First-principles data

According to r2SCAN+rVV10, NiBa2As2 (C2/m) has an elastic tensor component C11 of 92.5 GPa, an elastic tensor component C12 of 28.0 GPa, an elastic tensor component C13 of 33.8 GPa, an elastic tensor component C22 of 94.7 GPa, an elastic tensor component C23 of 29.5 GPa and an elastic tensor component C33 of 88.2 GPa.
At the r2SCAN+U level, Mo2(PO4)3 (P1) shows an elastic tensor component C11 of 105 GPa, an elastic tensor component C12 of 13.5 GPa, an elastic tensor component C13 of 44.8 GPa, an elastic tensor component C22 of 100 GPa, an elastic tensor component C23 of 45.0 GPa and an elastic tensor component C33 of 69.0 GPa.
At the DFT-r2SCAN level, ThWO7Te (P21/c) shows an elastic tensor component C44 of 55.6 GPa, an elastic tensor component C55 of 36.6 GPa, an elastic tensor component C66 of 53.6 GPa, an elastic tensor component C15 of 7.4 GPa, an elastic tensor component C25 of -4.7 GPa and an elastic tensor component C35 of -4.7 GPa.
At the DFT-r2SCAN level, GaZn8Au6 (R-3) shows an elastic tensor component C11 of 150 GPa, an elastic tensor component C12 of 91.0 GPa, an elastic tensor component C13 of 85.5 GPa, an elastic tensor component C33 of 171 GPa, an elastic tensor component C44 of 26.2 GPa and an elastic tensor component C14 of 0.2 GPa.
At the r2SCAN+rVV10 level, C3H5N2NaO4S (P21/c) shows an elastic tensor component C46 of 2.7 GPa.
At the DFT-r2SCAN level, Sn2Si2O7 (P-1) shows an elastic tensor component C44 of 32.7 GPa, an elastic tensor component C55 of 55.5 GPa, an elastic tensor component C66 of 46.9 GPa, an elastic tensor component C14 of 1.4 GPa, an elastic tensor component C15 of -2.0 GPa and an elastic tensor component C16 of -4.9 GPa.
According to DFT-r2SCAN, ZrNbP3O12 (R3c) has an elastic tensor component C11 of 211 GPa, an elastic tensor component C12 of 108 GPa, an elastic tensor component C13 of 83.3 GPa, an elastic tensor component C33 of 74.0 GPa, an elastic tensor component C44 of 53.9 GPa and an elastic tensor component C14 of -14.3 GPa.
At the DFT-r2SCAN level, PtPdCaSr (Amm2) shows an elastic tensor component C44 of 23.5 GPa, an elastic tensor component C55 of 32.9 GPa and an elastic tensor component C66 of 29.6 GPa.
According to r2SCAN+rVV10, C6H4LiNO3 (C2/c) has an elastic tensor component C46 of 0.2 GPa.
At the r2SCAN+rVV10 level, C20H16Cd2N10O16 (P-1) shows an elastic tensor component C24 of -0.1 GPa, an elastic tensor component C25 of 4.3 GPa, an elastic tensor component C26 of -13.8 GPa, an elastic tensor component C34 of 7.9 GPa, an elastic tensor component C35 of 9.1 GPa and an elastic tensor component C36 of 1.2 GPa.
According to DFT-r2SCAN, IrNiZr4 (I422) has an elastic tensor component C11 of 183 GPa, an elastic tensor component C12 of 154 GPa, an elastic tensor component C13 of 91.1 GPa, an elastic tensor component C33 of 173 GPa, an elastic tensor component C44 of 25.3 GPa and an elastic tensor component C66 of 23.3 GPa.
At the DFT-r2SCAN level, GdO2 (C2/m) shows an elastic tensor component C11 of 198 GPa, an elastic tensor component C12 of 141 GPa, an elastic tensor component C13 of 105 GPa, an elastic tensor component C22 of 233 GPa, an elastic tensor component C23 of 113 GPa and an elastic tensor component C33 of 211 GPa.
At the r2SCAN+U+rVV10 level, C6H20CoN2O12 (P-1) shows an elastic tensor component C24 of 3.9 GPa, an elastic tensor component C25 of -7.3 GPa, an elastic tensor component C26 of -7.6 GPa, an elastic tensor component C34 of -3.1 GPa, an elastic tensor component C35 of -6.4 GPa and an elastic tensor component C36 of 0.0 GPa.
At the DFT-r2SCAN level, NbWMo (I4mm) shows an elastic tensor component C11 of 452 GPa, an elastic tensor component C12 of 156 GPa, an elastic tensor component C13 of 159 GPa, an elastic tensor component C33 of 432 GPa, an elastic tensor component C44 of 97.8 GPa and an elastic tensor component C66 of 94.2 GPa.
At the DFT-r2SCAN level, In5Ir2Y4 (P2/m) shows an elastic tensor component C46 of 6.3 GPa.
According to DFT-r2SCAN, Hf2Ti3Sb2 (C2/m) has an elastic tensor component C11 of 174 GPa, an elastic tensor component C12 of 90.1 GPa, an elastic tensor component C13 of 58.3 GPa, an elastic tensor component C22 of 155 GPa, an elastic tensor component C23 of 92.3 GPa and an elastic tensor component C33 of 174 GPa.
At the DFT-r2SCAN level, Ga4Ni5La2 (Fmmm) shows an elastic tensor component C11 of 168 GPa, an elastic tensor component C12 of 73.0 GPa, an elastic tensor component C13 of 108 GPa, an elastic tensor component C22 of 125 GPa, an elastic tensor component C23 of 80.1 GPa and an elastic tensor component C33 of 172 GPa.
According to r2SCAN+U, MnNiTeO6 (P42nm) has an elastic tensor component C11 of 269 GPa, an elastic tensor component C12 of 182 GPa, an elastic tensor component C13 of 138 GPa, an elastic tensor component C33 of 424 GPa, an elastic tensor component C44 of 115 GPa and an elastic tensor component C66 of 198 GPa.
According to r2SCAN+rVV10, C24H24B2O6 (P-1) has an elastic tensor component C45 of 6.6 GPa, an elastic tensor component C46 of 6.4 GPa and an elastic tensor component C56 of 1.9 GPa.
According to DFT-r2SCAN, In4Y3La2 (P21/c) has an elastic tensor component C46 of -9.5 GPa.
According to r2SCAN+rVV10, C7H14N4O5S (P1) has an elastic tensor component C45 of 9.0 GPa, an elastic tensor component C46 of 1.5 GPa and an elastic tensor component C56 of 1.2 GPa.
At the DFT-r2SCAN level, SnV4Nb (F-43m) shows an elastic tensor component C11 of 215 GPa, an elastic tensor component C12 of 147 GPa and an elastic tensor component C44 of 56.8 GPa.
At the r2SCAN+U level, AlCeK2Si4O12 (C2/c) shows an elastic tensor component C44 of 27.5 GPa, an elastic tensor component C55 of 34.4 GPa, an elastic tensor component C66 of 31.7 GPa, an elastic tensor component C15 of 3.8 GPa, an elastic tensor component C25 of -2.6 GPa and an elastic tensor component C35 of -7.2 GPa.
At the DFT-r2SCAN level, Ni2TiZr (P21/m) shows an elastic tensor component C44 of 72.7 GPa, an elastic tensor component C55 of 18.6 GPa, an elastic tensor component C66 of 83.8 GPa, an elastic tensor component C15 of 14.0 GPa, an elastic tensor component C25 of 5.5 GPa and an elastic tensor component C35 of -19.4 GPa.
According to r2SCAN+rVV10, SeS2 (P1) has an elastic tensor component C24 of 1.0 GPa, an elastic tensor component C25 of 0.3 GPa, an elastic tensor component C26 of 0.4 GPa, an elastic tensor component C34 of -4.0 GPa, an elastic tensor component C35 of -1.2 GPa and an elastic tensor component C36 of -0.4 GPa.
At the r2SCAN+rVV10 level, C12H16N2O12 (P-1) shows an elastic tensor component C11 of 57.0 GPa, an elastic tensor component C12 of 16.1 GPa, an elastic tensor component C13 of 29.3 GPa, an elastic tensor component C22 of 27.6 GPa, an elastic tensor component C23 of 15.9 GPa and an elastic tensor component C33 of 34.0 GPa.
At the DFT-r2SCAN level, W3Ta (Cmcm) shows an elastic tensor component C11 of 498 GPa, an elastic tensor component C12 of 189 GPa, an elastic tensor component C13 of 192 GPa, an elastic tensor component C22 of 460 GPa, an elastic tensor component C23 of 226 GPa and an elastic tensor component C33 of 455 GPa.
According to DFT-r2SCAN, AlCuZr4 (I422) has an elastic tensor component C11 of 179 GPa, an elastic tensor component C12 of 64.9 GPa, an elastic tensor component C13 of 83.9 GPa, an elastic tensor component C33 of 159 GPa, an elastic tensor component C44 of 14.5 GPa and an elastic tensor component C66 of 57.0 GPa.
At the DFT-r2SCAN level, zinc bisulfate (P21/c) shows an elastic tensor component C11 of 75.9 GPa, an elastic tensor component C12 of 41.1 GPa, an elastic tensor component C13 of 15.6 GPa, an elastic tensor component C22 of 112 GPa, an elastic tensor component C23 of 29.2 GPa and an elastic tensor component C33 of 43.4 GPa.
According to DFT-r2SCAN, PtSr3O6 (R-3) has an elastic tensor component C11 of 153 GPa, an elastic tensor component C12 of 74.6 GPa, an elastic tensor component C13 of 79.0 GPa, an elastic tensor component C33 of 108 GPa, an elastic tensor component C44 of 26.6 GPa and an elastic tensor component C14 of 1.2 GPa.
At the DFT-r2SCAN level, PtAgPS2 (Cmc21) shows an elastic tensor component C44 of 13.7 GPa, an elastic tensor component C55 of 42.5 GPa and an elastic tensor component C66 of 28.9 GPa.
According to DFT-r2SCAN, SnAu4Sb3 (Imm2) has an elastic tensor component C11 of 115 GPa, an elastic tensor component C12 of 67.4 GPa, an elastic tensor component C13 of 81.7 GPa, an elastic tensor component C22 of 157 GPa, an elastic tensor component C23 of 67.5 GPa and an elastic tensor component C33 of 117 GPa.